Simulation summary

Task: estimate the vdW-DF-cx result for rhombohedral AuAgLaMg (space group R3m, No. 160).
Answer: volume 22.7 Å³/atom

Q: What does GGA-PBEsol give for Ba2SiS4 (space group P21/m)?
A: The static dielectric constant is 12.8.

Task: estimate the MACE-MPA-0 (machine-learned potential) result for orthorhombic Cu2BaO3 (space group Cmmm, No. 65).
Answer: shear modulus (Hill average) 42.86 GPa, Young's modulus (Hill average) 109.9 GPa, Poisson's ratio (Hill average) 0.282, longitudinal speed of sound in a polycrystal 5.035 km/s, transverse speed of sound in a polycrystal 2.775 km/s and elastic Debye temperature 369.0 K

Task: estimate the HSE result for orthorhombic Bi2GeO5 (space group Cmc21, No. 36) (+0.75% biaxial strain in the (100) plane).
Answer: theoretical band gap 3.71 eV
In the lab, Bi2GeO5 (orthorhombic, Cmc21) shows an optical gap of 3.35 eV (powder, nanostructure, from absorption edge near 370 nm, nanosheet microflowers, UV-vis diffuse reflectance).

Q: What does GGA-PBEsol give for tetragonal Sr2Cs2SbAs (space group P4mm, No. 99)?
A: The formation energy is -0.80 eV/atom.

Task: estimate the GGA-PBEsol result for MgCdZn2S4 (space group Cm).
Answer: lowest optical phonon at the zone centre (negative if imaginary) 55.22 cm⁻¹, mean electronic relative permittivity 5.612 and long-wavelength refractive index (mean over directions) 2.369

Q: What does HSE give for monoclinic Hg8CaSr3 (space group Cm, No. 8) (remark: doubtful: the reference from which the result counts may be unsound)?
A: The energy of mixing from CaHg2 and SrHg2 in the Imma structure is 6.694 meV/atom.

Q: What does TM give for triclinic Al2Be2Si2P5N (space group P1, No. 1) (-3.6% uniaxial strain along [100], other dimensions held)?
A: The theoretical band gap is 0.71 eV.

Q: What does PET-OMAD-S (machine-learned potential) give for rhombohedral Ba2SbBr (space group R-3m, No. 166)?
A: The lowest optical phonon at the zone centre (negative if imaginary) is 62.18 cm⁻¹, the mean lattice thermal conductivity at 300 K is 1.073 W/(m K), the lattice thermal conductivity across the c axis at 300 K is 1.254 W/(m K), the lattice thermal conductivity along the c axis at 300 K is 0.712 W/(m K) and the mean lattice thermal conductivity at 300 K with a single isotope of each element is 1.076 W/(m K).

Task: estimate the GGA-PBEsol result for Cr4C5 (space group I4/m).
Answer: density of states within about 0.2 eV of the Fermi level 0.787 states/eV per atom, shear modulus (Hill average) 88.68 GPa, Young's modulus (Hill average) 241.5 GPa, elastic constant C11 380.8 GPa, elastic constant C12 313.0 GPa and elastic constant C13 151.0 GPa

Q: What does GGA-PBEsol give for tetragonal InPt5Ge (space group P4/mmm, No. 123)?
A: The elastic constant C33 is 291.6 GPa, the elastic constant C44 is 81.54 GPa, the Poisson's ratio (Hill average) is 0.349, the longitudinal speed of sound in a polycrystal is 4.296 km/s, the transverse speed of sound in a polycrystal is 2.070 km/s and the elastic Debye temperature is 274.3 K.

Q: What does r²SCAN give for tetragonal Cu2PtFe (space group P4mm, No. 99) (on the lattice of FeNiCu2)?
A: The density of states within about 0.2 eV of the Fermi level is 0.505 states/eV per atom, the mean Fermi velocity is 5.528 10⁵ m/s, the spin polarisation near the Fermi level is -36.13 % and the largest spin moment on one atom is 2.925 μB.

Task: estimate the PET-OMat-S (machine-learned potential) result for monoclinic wolframite-type copper tungstate (+3% biaxial strain in the (010) plane, other dimensions held) (remark: not the ground state).
Answer: energy relative to the unstrained cell 15.10 meV/atom and mean in-plane stress, positive in tension 6.623 GPa

Task: estimate the BLYP result for monoclinic Sr9PN5 (space group Cm, No. 8) (remark: doubtful).
Answer: hole mass (harmonic mean over directions) 1.245 m_e

Task: estimate the MN15-L result for tetragonal Al2GaPAs2 (space group I-4m2, No. 119).
Answer: hole mass (harmonic mean over directions) 0.307 m_e

Q: What does r2SCAN+SOC give for monoclinic LaSeS (space group Cm, No. 8)?
A: The energy of mixing from LaSe2 and LaS2 in the Immm structure is 15.32 meV/atom.